Simulation summary

When AgZnTe2 (Aem2) is calculated with DFT-PBEsol, the mass density is 6.174 g/cm³, the average nearest-neighbor distance is 2.631 angstrom, the cell parameter a is 8.757 angstrom, the lattice parameter b is 8.622 angstrom and the lattice parameter c is 12.21 angstrom. We ran DFT (r2SCAN) on RuIn<sub>2</sub> intermetallic (P4/mmm, No. 123) and found that its mass density is 8.690 g/cm³, its average nearest-neighbor distance is 2.740 angstrom, its cell parameter a is 4.557 angstrom, its lattice parameter c is 3.043 angstrom and its mean distance between the ruthenium site and the 10 closest atoms is 2.800 angstrom. We ran hybrid DFT (HSE06) on CsScSSe (R3m, No. 160) and found that its mass density is 4.362 g/cm³, its average nearest-neighbor distance is 2.870 angstrom, its cell parameter a is 3.961 angstrom, its lattice parameter c is 24.28 angstrom and its mean distance between the cesium site and the 6 closest atoms is 3.485 angstrom. We ran DFT (r2SCAN) on zirconium titanium sulfide (ZrTi<sub>5</sub>S<sub>8</sub>) (Cmmm, No. 65) and found that its mass density is 4.057 g/cm³, its average nearest-neighbor distance is 2.456 angstrom, its cell parameter a is 7.012 angstrom, its lattice parameter b is 9.751 angstrom, its lattice parameter c is 7.028 angstrom and its average distance from the S site to its first coordination shell is 2.482 angstrom. We ran DFT-PBEsol on potassium calcium hydride (K<sub>2</sub>CaH<sub>4</sub>) (I4/mmm, No. 139) and found that its mass density is 1.522 g/cm³, its average nearest-neighbor distance is 2.340 angstrom, its cell parameter a is 4.366 angstrom, its lattice parameter c is 14.00 angstrom and its mean distance between the calcium site and the 6 closest atoms is 2.212 angstrom. We ran DFT-PBEsol on TiFeBC (P4/nmm, No. 129) (remark: not the ground state) and found that its mass density is 5.527 g/cm³, its average nearest-neighbor distance is 1.775 angstrom, its cell parameter a is 3.183 angstrom, its lattice parameter c is 7.503 angstrom and its mean distance between the titanium site and the 5 closest atoms is 2.207 angstrom. We ran rev-vdW-DF2 on PdSe<sub>2</sub>F<sub>2</sub> (P-1, No. 2) and found that its mass density is 5.224 g/cm³, its average nearest-neighbor distance is 2.106 angstrom, its cell parameter a is 5.448 angstrom, its lattice parameter b is 5.972 angstrom, its lattice parameter c is 6.516 angstrom and its average distance from the Se site to its first coordination shell is 2.228 angstrom. When Mn<sub>2</sub>Co<sub>3</sub>Sn intermetallic (P-3m1, No. 164) is calculated with DFT (r2SCAN), the mass density is 8.856 g/cm³, the average nearest-neighbor distance is 2.482 angstrom, the cell parameter a is 4.136 angstrom, the lattice parameter c is 5.130 angstrom and the mean distance between the tin site and the 8 closest atoms is 2.567 angstrom. We ran DFT (r2SCAN) on Cu<sub>2</sub>Nb<sub>2</sub>SeS<sub>5</sub> (Cm, No. 8) and found that its mass density is 5.426 g/cm³, its average nearest-neighbor distance is 2.408 angstrom, its cell parameter a is 12.59 angstrom, its lattice parameter b is 3.433 angstrom, its lattice parameter c is 7.822 angstrom and its angle β between the conventional lattice vectors a and c is 90.16 deg. When lead aluminum zirconium oxide (PbAl<sub>2</sub>ZrO<sub>6</sub>) (P4/mmm, No. 123) is calculated with DFT-PBEsol, the mass density is 7.309 g/cm³, the average nearest-neighbor distance is 1.989 angstrom, the cell parameter a is 3.693 angstrom, the lattice parameter c is 7.468 angstrom and the mean distance between the lead site and the 12 closest atoms is 2.754 angstrom. We ran DFT-PBEsol on AsGaO<sub>2</sub>S (P4mm, No. 99) and found that its mass density is 4.926 g/cm³, its average nearest-neighbor distance is 2.049 angstrom, its cell parameter a is 3.596 angstrom, its lattice parameter c is 5.441 angstrom and its mean distance between the arsenic site and the 4 closest atoms is 2.146 angstrom. When Sc<sub>3</sub>AsOS<sub>2</sub> (C2/m, No. 12) is calculated with DFT (r2SCAN), the mass density is 3.554 g/cm³, the average nearest-neighbor distance is 2.393 angstrom, the cell parameter a is 16.90 angstrom, the lattice parameter b is 3.641 angstrom, the lattice parameter c is 9.254 angstrom and the angle β between the conventional lattice vectors a and c is 107.9 deg. When ε-FeSi (+1.5% [110] uniaxial strain) is calculated with hybrid DFT (HSE06), the mass density is 6.564 g/cm³, the average nearest-neighbor distance is 2.245 angstrom, the minimum first-shell distance around Fe is 2.236 angstrom, the d<sub>max</sub> from Fe to its first coordination shell is 2.716 angstrom and the mean ε<sub>trans</sub> is -0.298 %. In experiments on unstrained FeSi (cubic, P213), the density is 6.1 g/cm³ (298 K). We ran DFT (r2SCAN) on Ga4P3F3 (Cm) and found that its mass density is 4.184 g/cm³, its average nearest-neighbor distance is 2.085 angstrom, its cell parameter a is 12.95 angstrom, its lattice parameter b is 3.934 angstrom, its lattice parameter c is 6.682 angstrom and its angle β between the conventional lattice vectors a and c is 91.87 deg. We ran DFT-PBEsol on cesium tantalum fluoride (CsTaF<sub>6</sub>) (R-3, No. 148) and found that its mass density is 3.425 g/cm³, its average nearest-neighbor distance is 2.046 angstrom, its cell parameter a is 6.462 angstrom and its mean distance between the cesium site and the 6 closest atoms is 2.972 angstrom. We ran DFT (r2SCAN) on CoNi<sub>2</sub>Ag<sub>3</sub>Al<sub>6</sub> intermetallic (Pm, No. 6) and found that its mass density is 6.623 g/cm³, its average nearest-neighbor distance is 2.532 angstrom, its cell parameter a is 6.911 angstrom, its lattice parameter b is 2.915 angstrom, its lattice parameter c is 8.693 angstrom and its angle β between the conventional lattice vectors a and c is 108.7 deg. When Nb6NiCu (Pm-3) is calculated with DFT (r2SCAN), the mass density is 8.581 g/cm³, the average nearest-neighbor distance is 2.598 angstrom, the cell parameter a is 5.086 angstrom and the mean distance between the copper site and the 12 closest atoms is 2.849 angstrom. We ran DFT (r2SCAN) on HfRh<sub>5</sub>Ni<sub>2</sub> intermetallic (I4/mmm, No. 139) and found that its mass density is 12.32 g/cm³, its average nearest-neighbor distance is 2.590 angstrom, its cell parameter a is 3.846 angstrom, its lattice parameter c is 14.77 angstrom and its mean distance between the hafnium site and the 12 closest atoms is 2.751 angstrom. When AgMnAuAsTe4 (I-4) is calculated with DFT (r2SCAN), the mass density is 6.239 g/cm³, the average nearest-neighbor distance is 2.712 angstrom, the cell parameter a is 6.358 angstrom, the lattice parameter c is 12.45 angstrom and the mean distance between the gold site and the 4 closest atoms is 2.720 angstrom. We ran DFT-PBEsol on zirconium scandium sulfide (Zr<sub>3</sub>ScS<sub>4</sub>) (Pm-3m, No. 221) and found that its mass density is 5.412 g/cm³, its average nearest-neighbor distance is 2.578 angstrom, its cell parameter a is 5.157 angstrom and its mean distance between the zirconium site and the 6 closest atoms is 2.578 angstrom. We ran hybrid DFT (HSE06) on Cs3SbF6 (R3) and found that its mass density is 4.341 g/cm³, its average nearest-neighbor distance is 2.405 angstrom, its cell parameter a is 7.152 angstrom, its lattice parameter c is 16.44 angstrom and its mean distance between the cesium site and the 6 closest atoms is 3.025 angstrom. We ran DFT (r2SCAN) on Ga<sub>7</sub>N<sub>6</sub>Sb (R3m, No. 160) and found that its mass density is 5.971 g/cm³, its average nearest-neighbor distance is 2.006 angstrom, its cell parameter a is 3.181 angstrom, its lattice parameter c is 66.07 angstrom and its mean distance between the nitrogen site and the 4 closest atoms is 1.952 angstrom. When TaPd<sub>2</sub>Cu intermetallic (P4/mmm, No. 123) is calculated with DFT (r2SCAN), the mass density is 12.88 g/cm³, the average nearest-neighbor distance is 2.675 angstrom, the cell parameter a is 2.847 angstrom, the lattice parameter c is 7.272 angstrom and the mean distance between the palladium site and the 12 closest atoms is 2.758 angstrom. When InGaPSb (R3m, No. 160) is calculated with DFT (r2SCAN), the mass density is 5.109 g/cm³, the average nearest-neighbor distance is 2.558 angstrom, the cell parameter a is 4.241 angstrom, the lattice parameter c is 42.23 angstrom and the mean distance between the gallium site and the 4 closest atoms is 2.529 angstrom.